DFT results

monoclinic Zn₄Cd₂S₂Te₃Se in Cm, monoclinic by vdW-DF-C09 → energy of mixing from CdZn2STe2 and CdZn2SSe2 in the P3m1 structure 4.972 meV/atom